DFT results

triclinic Ag5Cl7 (P-1) (start: HSE06) was studied in G0W0 from HSE06 with spin-orbit coupling, where its class margin from G₀W₀ quasiparticle energies equals 0.01 eV and its E_inv (G0W0, negative for inverted bands) equals -0.02 eV.
trigonal As2CaZn2 (P-3m1) (start: r²SCAN) was studied in G0W0's levels and their symmetry (from r2SCAN, with HSE06's spin-orbit coupling), where its class margin from G₀W₀ quasiparticle energies equals 1.39 eV and its E_inv (G0W0, negative for inverted bands) equals 1.39 eV.